First-principles data

According to r2SCAN+rVV10, the reaction NH2* + H2O2 → OOH* + NH3 (surface group's replacement) on (101̄0)-oriented AlN functionalized with a single NH₂ at every surface Al site and a single H at every surface N site (cell area 0.93 nm²) (remark: not checked against measurements; other bonds change too) has an activation barrier (from the adsorbed state) of 0.76 eV, a transition-state energy (relative to the separated reactants) of -0.10 eV and a reverse barrier (from an intermediate) of 0.21 eV.

According to PBE0-D3(BJ)/SMD//B3LYP-D4, aqueous Ga-N scission with HF₂⁻ as the etching species (Ga(OH)₂(H₂O)-NHGa(OH)₂(H₂O) cluster for GaN) (with 3 extra explicit water molecules and 1 M etchant, route where the new group first attaches to the metal) (remark: this method missed its lab check; includes the metal's uptake of water; the metal may hold too few waters; forms with a further bridge, which can be much lower, were left out) has a Gibbs energy of the product complex relative to the separated reactants (25 °C) of -49.8 kJ/mol.

According to r2SCAN+rVV10, the reaction Si-Si + HBr → Si-Br + H-Si of one molecule with one Si-Si bond in a-SiC:H with 42 at.% H (modeled as Si₄₀C₄₄H₆₀) (bond with the minimum transition-state energy among those sampled) (remark: barely checked against measurements; the glass is a bond-switching model; probably about 0.2 eV too low, to judge by coupled cluster on molecules) has an activation barrier (from the molecule's lowest state beside the bond) of 0.84 eV.

At the r2SCAN+rVV10 level, 2H-WSe2 (P63/mmc) with F on 6.25% of the Se sites (2.0×10²¹ cm⁻³) (bulk layered crystal, periodic array of neutral dopants, at the undoped r2SCAN+rVV10 lattice, a competing form, site symmetry 3m) (remark: not checked against measurements) shows an energy relative to the preferred form with site symmetry m of 0.24 eV, a mean nearest-neighbor distance of F of 2.317 Å, a displacement of F from the lattice site of 0.32 Å and a magnetic moment per dopant of 1 μB.

At the r2SCAN+rVV10 level, a gain peak (mostly the O-H stretch of weakly hydrogen-bonded OH bonded to Ga) in the infrared difference spectrum (after less before, reacting groups only, field normal to the surface, 20 cm-1 line width) of the step O-ZrCl3* + H2O → O-ZrCl2(OH)* + HCl (earlier: ZrCl4 binds at O-H and loses Cl as HCl) on a-InGaZnO₄ (6.9 OH/nm²) (1.2 nm² surface cell) (remark: not checked against measurements; one small patch, and a learned potential made the glass; other bonds also changed, which the equation doesn't show; the product may have lower forms) shows an infrared intensity gained (per cell, as that of one line of the same height) of 1.5 km/mol.

At the PBEsol ΔSCF on r2SCAN+rVV10 geometries level, a Cl atom (bonded to Ta, and to Ti of the surface; one of 4 alike) of intact adsorbed TaCl5 on clean C54 TiSi₂(001) surface (coverage = 0.64/nm2) (remark: not checked against measurements; the thin slab distorts; the surface is metastable, as it has a lower form; at best metastable, as a reacted form is lower) shows a core-level Cl 2p3/2 binding-energy shift (relative to Cl bonded to Ta in gaseous TaCl5, a mean over 5 such atoms, after adding the adsorbate-free surface's work function) of -3.42 eV.

At the HSE06 level, Hf on Si's site next to Mg on Si's site in β-Si3N4 (P63/m) (charge -1, spin 1/2, about Cs symmetry, nucleus: Mg with 4 N at 1.90 to 2.01 Å, part of the defect, 2.01 Å from the atom with the most spin) (remark: the isotropic part lacks core polarization) shows an isotropic ²⁵Mg hyperfine coupling a of 2.63 MHz and an axial ²⁵Mg hyperfine coupling b (A∥ = a + 2b) of -0.20 MHz.

At the ωB97X-D3(BJ) level, the gas-phase oxidative addition Ir(MeCp) + GeH4 → IrH(GeH3)(MeCp) shows a Hirshfeld charge on the Ir in the product of 0.07 e.

At the r2SCAN+rVV10 level, Ga/Y co-doped rocksalt AlN with 4.17% Ga and 4.17% Y on the cation sites (relaxed lattice parameters and positions (zero stress), one Al₄₄Ga₂Y₂N₄₈ SQS, no configurational averaging) shows a volume per cation site of 17.13 Å³.

At the r2SCAN+rVV10 level, the band of the symmetric C-H stretch of CH3 bonded to C (6 modes per cell) at the reacting site after the step Si-H* + Mo(NtBu)2(NMe2)2 → Si-Mo(NtBu)2(NMe2)* + HNMe2 on H-terminated Si(100)-(2×1) (one H per dimer atom) (1.2 nm² surface cell) (remark: the product may have lower forms) shows a harmonic wavenumber (intensity-weighted mean) of 3014 cm-1, an anharmonic wavenumber (Morse estimate) of 2887 cm-1 and a harmonic wavenumber with D in place of H of 2165 cm-1.

At the DD-PBE0 on HSE06 geometries level, the N-Cl pair (N_{C}–Cl_{C}) in 4H-SiC (4H polytype, charge -1, spin 1/2, on the hexagonal site of C and the hexagonal site of C, about C1 symmetry, nucleus: Cl with 2 Si at 2.14 to 2.43 Å, part of the defect, 2.43 Å from the atom with the most spin) (remark: the isotropic part lacks core polarization) shows an isotropic ³⁵Cl hyperfine coupling a of 40.1 MHz and an axial ³⁵Cl hyperfine coupling b (A∥ = a + 2b) of 3.02 MHz.

At the rev-vdW-DF2//r2SCAN+rVV10 level, the reaction SbH3(g) → SbH2* + H* (dissociative adsorption; SbH2 goes to the Ge atom and H to the Sn atom) at the two atoms of one dimer (bare Ge and bare Sn) on bare Ge(001)-2×1 surface (2.56 nm² supercell) (remark: r2SCAN+rVV10 missed its lab check on barriers; a barrierless path may exist; a lower path may exist) shows an activation barrier (from the adsorbed state) of 0.75 eV, a transition-state energy (relative to the separated reactants) of 0.10 eV and a reverse barrier of 1.34 eV.